First-principles data

C5MoSi2Ta2 (P3m1), P3m1 order with 21% unlike pairs; PET-OMAD-S (machine-learned potential); volume: 12.3 Å³/atom
B3InN2P2 (Pmm2), -1.5% biaxial strain in the (010) plane; AK13; reflectance at 589 nm: 28.42 %; refractive index at 589 nm: 2.773; extinction coefficient at 589 nm: 1.122; refractive index at 193 nm: 2.300; extinction coefficient at 193 nm: 0.752